DFT results

At the rev-vdW-DF2 level, a (101)-oriented tetragonal Ta<sub>5</sub>Nb<sub>4</sub>Pd surface (P4/mmm) (film thickness 12.8 Å) (remark: doubtful: it includes the strain energy of another functional's geometry) shows an E<sub>surf</sub> of 2.79 J m-2.
At the DFT (r2SCAN) level, the (10-10) surface of ZnRhF6 (R-3) (4.3 Å film) shows an E<sub>surf</sub> of 0.62 J m-2.
As measured, ZnTe (F-43m) has a surface energy of 0.56 J/m² ((110) face, fracture energy, fracture experiments). At the DFT (PBEsol) level, a (10-10)-oriented hexagonal ZnTe surface (P6<sub>3</sub>mc) (film thickness 3.7 Å) shows an E<sub>surf</sub> of 0.28 J m-2.
At the DFT (PBEsol) level, the (010) surface of Hf2Ti3Ge4 (P21/c) (13.7 Å film) shows an E<sub>surf</sub> of 2.31 J m-2.
According to DFT (PBEsol), a (11-20)-oriented rhombohedral SrPdGa<sub>2</sub> surface (R-3m) (film thickness 6.5 Å) has an E<sub>surf</sub> of 0.99 J m-2.
According to DFT (r2SCAN), a (101)-oriented tetragonal TaCo<sub>4</sub>Al<sub>5</sub> surface (P4/mmm) (film thickness 5.6 Å) has an E<sub>surf</sub> of 2.87 J m-2.
According to optB88-vdW, a (110)-oriented cubic TiPdZn<sub>2</sub> surface (F-43m) (film thickness 8.6 Å) (remark: doubtful: it includes the strain energy of another functional's geometry) has an E<sub>surf</sub> of 1.61 J m-2.
According to SOGGA, a (11-20)-oriented hexagonal LaHfGe<sub>3</sub> surface (P6<sub>3</sub>/mmc) (film thickness 12.8 Å) (remark: doubtful: it includes the strain energy of another functional's geometry) has an E<sub>surf</sub> of 1.48 J m-2.
At the PET-OMat-S (machine-learned potential) level, a (100)-oriented orthorhombic HfMoN<sub>2</sub> surface (Pnma) (film thickness 13.6 Å) shows an E<sub>surf</sub> of 2.70 J m-2.
According to DFT-LDA, a (010)-oriented monoclinic MgCoGa<sub>2</sub> surface (P2<sub>1</sub>/c) (film thickness 7.1 Å) (remark: doubtful: it includes the strain energy of another functional's geometry) has an E<sub>surf</sub> of 1.74 J m-2.
At the PBEsol+U level, a (110)-oriented cubic K<sub>2</sub>NiF<sub>6</sub> surface (Fm-3m) (film thickness 11.4 Å) (remark: doubtful: it includes the strain energy of another functional's geometry) shows an E<sub>surf</sub> of 0.19 J m-2.
According to optPBE-vdW, a (110)-oriented tetragonal Pt<sub>2</sub>NiAg surface (P4/mmm) (film thickness 3.9 Å) (remark: doubtful: it includes the strain energy of another functional's geometry) has an E<sub>surf</sub> of 1.78 J m-2.